Within DFT (r2SCAN), the Pb₃SnS₄ (010) surface (space group C2/m, no. 12) (4.1 Å film) is found to have a VBM depth below vacuum of 4.92 eV. The (100) surface of BaHAt (space group P4/nmm) (14.2 Å film) was studied in HSEsol, where its computed min. direct gap equals 3.586 eV.